DFT results

transition-state theory on HSE06-D3(BJ)//r²SCAN+rVV10 run on non-crystalline SiO₂ with 4.1 surface OH groups per square nanometer, RuO4 adsorbed on a full inhibitor layer of (dimethylamino)trimethylsilane (bound by SiMe3(NMe2) + H* → SiC3H9* + C2H7N; 2.8 per nm²), less one molecule per cell,, 1.45 nm² cell (remark: not checked against measurements; one patch of a glass that a learned potential made; the slab has a lower form; with estimated vibrations) finished: Arrhenius activation energy of molecular desorption at 250 °C = 0.41 eV, log10 of the first-order rate constant for molecular desorption in s⁻¹ at 150 °C = 10.5, log10 of the first-order rate constant for molecular desorption in s⁻¹ at 250 °C = 11.5, log10 of the first-order rate constant for molecular desorption in s⁻¹ at 350 °C = 12.1
transition-state theory on r²SCAN+rVV10 run on bare TiN(100) slab, dichlorodimethylsilane adsorbed, 1.16 nm² cell (remark: not checked against measurements) finished: Arrhenius activation energy of molecular desorption at 250 °C = 1.50 eV, log10(ν_des / s⁻¹) for desorption of the intact molecule at 250 °C = 17.9, log10 of the first-order rate constant for molecular desorption in s⁻¹ at 150 °C = 0.0, log10 of the first-order rate constant for molecular desorption in s⁻¹ at 250 °C = 3.4, log10 of the first-order rate constant for molecular desorption in s⁻¹ at 350 °C = 5.7, log10 of the first-order rate constant for molecular desorption in s⁻¹ at 450 °C = 7.4
transition-state theory on rev-vdW-DF2//r²SCAN+rVV10 run on bare (110) face of tungsten, MoOCl4 adsorbed on a full inhibitor layer of 3-hexyne (bound by hexyne → C6H9* + ½ H2; 3.4 per nm²), 1.48 nm² cell (remark: not checked against measurements; each molecule is taken to wait as the bound ion; the adsorbed precursor is ionized, so this holds only at about one per cell; with estimated vibrations) finished: Arrhenius activation energy of molecular desorption at 400 °C = 1.27 eV, log10 of the first-order rate constant for molecular desorption in s⁻¹ at 250 °C = 4.3, log10 of the first-order rate constant for molecular desorption in s⁻¹ at 400 °C = 7.1, log10 of the first-order rate constant for molecular desorption in s⁻¹ at 550 °C = 8.8
transition-state theory on rev-vdW-DF2//r²SCAN+rVV10 run on bare (110) face of molybdenum, MoCl5 adsorbed on a full inhibitor layer of N,N-dimethylaniline (bound by PhNMe2 → C8H10N* + ½ H2; 2.0 per nm²), 1.54 nm² cell (remark: not checked against measurements; with estimated vibrations) finished: Arrhenius activation energy of molecular desorption at 400 °C = 2.23 eV, log10 of the first-order rate constant for molecular desorption in s⁻¹ at 250 °C = -3.4, log10 of the first-order rate constant for molecular desorption in s⁻¹ at 400 °C = 1.4, log10 of the first-order rate constant for molecular desorption in s⁻¹ at 550 °C = 4.4